DFT results

At the scalar-relativistic CCSD(T) level, a pair of neutral K atoms in vacuum (lowest-lying state found, measured from the free-atom dissociation limit) (remark: not checked against measurements) shows a pair interaction energy at an interatomic distance of 3 Å of -0.122 eV and a pair interaction energy at an interatomic distance of 3.25 Å of -0.332 eV.

According to transition-state theory on optB88-vdW//r²SCAN+rVV10, the reaction [C3H7O]* + HfCp(NMe2)3 → NMe2* + [C3H7O]Hf(C5H5)(NMe2)2 (HfCp(NMe2)3 = (cyclopentadienyl)tris(dimethylamido)hafnium) at a full inhibitor layer of isopropanol (bound by iPrOH → C3H7O* + ½ H2; 4.0 per nm²), less one molecule per cell, on bare W(110) (1.48 nm² cell, gas at 10 Pa) (remark: not checked against measurements; from a constrained structure, not a true saddle; the top may be a constrained point on the way into the layer; with estimated vibrations) has a log₁₀ of the net reaction rate per surface site (s⁻¹) at 150 °C, side reactions ignored of -8.9, a log₁₀ of the net reaction rate per surface site (s⁻¹) at 250 °C, side reactions ignored of -8.5 and a log₁₀ of the net reaction rate per surface site (s⁻¹) at 350 °C, side reactions ignored of -8.3.

At the r²SCAN + Boltzmann transport with a constant relaxation time level, Ca3Ir4Si4 (I-43m) (relaxed using the r2SCAN functional) (remark: this method missed its lab check on Hall coefficients for a constant mean free path) shows an ordinary low-field Hall coefficient R_H at 295 K (negative for electrons) of -21.7 ×10⁻¹⁰ m³/C.

At the transition-state theory on r²SCAN+rVV10 level, dicarbonyl(methylcyclopentadienyl)(nitrosyl)molybdenum adsorbed on a full inhibitor layer of acetic acid (bound by AcOH + NH2* → C2H3O2* + NH3; 4.3 per nm²), less one molecule per cell, on NH2/NH-terminated amorphous Si3N4 (4.3 NH2/nm², 4.3 NH/nm²) (surface cell area 1.16 nm²) (remark: not checked against measurements; one patch of a glass that a learned potential made; the slab has a lower form; with estimated vibrations) shows an Arrhenius activation energy E_a,des for desorption of the intact molecule, T = 250 °C of 0.75 eV, a log10 of the attempt frequency for molecular desorption in s⁻¹ at 250 °C of 17.9, a lg(k_des/s⁻¹), molecular desorption, T = 150 °C of 8.9, a lg(k_des/s⁻¹), molecular desorption, T = 250 °C of 10.7 and a lg(k_des/s⁻¹), molecular desorption, T = 350 °C of 11.8.

According to HSE06 (relaxed in HSE06), H interstitial in amorphous In-Ga-Zn-O (In:Ga:Zn = 2:3:1) (remark: a learned potential made the glass; not checked against measurements) has a SD over sites of the lowest one-hop proton transfer barrier to another O, charge state +1 of 0.28 eV.

According to r²SCAN + harmonic transition-state theory, a regular O atom near the interface of amorphous Al2O3 on amorphous InGa3Zn2O8 (2.8 Å into the amorphous InGa3Zn2O8 from interface 2, total charge +1, reaction: O-H → H on another O, sought towards the channel's middle) (remark: one path at one site in one model; only H's modes are counted; no tunnelling; not checked against measurements) has a k_f,H/k_f,D at 125 °C of 3.7 and a k_f,H/k_f,D at 400 °C of 2.4.

According to ωB97M-V//ωB97X-D3(BJ), the ionizing electron–SnH3(SH) collision in the gas phase that yields the SnH3 cation, a neutral SH fragment and 2 free electrons (remark: not checked against measurements) has a minimum energy thermochemically required for the reaction at 0 K of 10.66 eV.

According to rev-vdW-DF2, the CH3C(CH2)CH2 adsorbate on Mo(321) (remark: this method missed its lab check) has an E_form using CH4 gas and H2 gas as references of 1.47 eV.

According to rev-vdW-DF2, the reaction CHOH* → HCO* + H* on Si-terminated tetragonal MoSi2(112) has a transition-state O–H bond length for the bond being broken of 1.33 Å, an absolute value of the transition-state imaginary frequency, frozen slab of 1284 cm⁻¹, a net Bader charge of the adsorbate at the transition state of -0.62 e and a zero-point vibrational energy correction to the forward reaction barrier of -0.18 eV.

According to PBEsol ΔSCF on r²SCAN+rVV10 geometries, a surface N atom (bonded to 3 Al, and to C of the adsorbate; 0.3 Å below the adsorbate-free surface's top heavy atom) beside intact adsorbed CO2 on AlN(10-10) (clean surface) (adsorbate coverage of 1.08 per nm²) (remark: its lab check passed, but had no case like this) has an E_B(N 1s) (adsorbate-free surface E_vac = 0, calibrated to one experimental line) of 402.76 eV and a N 1s binding energy shift relative to the substrate peak of 1.40 eV.

According to r²SCAN ΔSCF on HSE06 geometries, a Si atom (bonded to 4 C at 1.81 to 1.92 Å; bonded to the added C; 3.0 Å into the 4H-SiC from the interface at the Si face (0001) of 4H-SiC) at interstitial C (charge -1; spin moment 1 μB; 3.1 Å into the 4H-SiC from the interface at the Si face (0001) of 4H-SiC) in a stack of SiO2 on the polar faces of 4H-SiC (remark: atoms' shifts narrowly missed their lab check; one small model of the interface; the mean of any spin-split line; the frozen core made Si's shifts 12% too large in test molecules) has a Si 2p CLS vs. the mean BE inside defect-free 4H-SiC of -0.56 eV.

According to RPBE//rev-vdW-DF2, the reaction CH2CCHCCH* → CHCCHCCH* + H* on Al/Co-terminated CoAl(110) has a forward activation barrier from the adsorbed reactant of 0.57 eV and an E_TS relative to the gas-phase reactant of -2.44 eV.

According to TASK on r²SCAN geometries, La-doped β-Ga2O3 (C2/m, 8.33% of Ga sites substituted, 3.2×10²¹ cm⁻³) (periodic supercell, dopant charge state q = 0, site next to 6 O, undoped r2SCAN cell parameters, SOC not included) (remark: not checked against measurements) has a host-band free-carrier density normalised to the dopant density of 0.00.

At the HSE level, Rh_Pt point defect in suspended monolayer 1T-PtS2 (remark: the spin is unsure; such sites, shapes and spins missed their lab check) shows a μ_spin, net, at charge +1 of 2 μB.

At the rev-vdW-DF2 level, the O-transfer step from adsorbed RuO4 to the Ru(0001) surface, RuO4* → RuO3* + O* (remark: this method puts whole depositions too far uphill) shows a ΔE of reaction with adsorbates at infinite separation of -1.22 eV.

At the r²SCAN level, Au at the Y position (Au_Y) in C-type Y2O3 (24d Wyckoff site with 6 oxygen neighbors, average site–O distance 2.28 Å) (remark: this charge state isn't settled) shows a Q_Bader(Au), q = +3 of 1.12 e.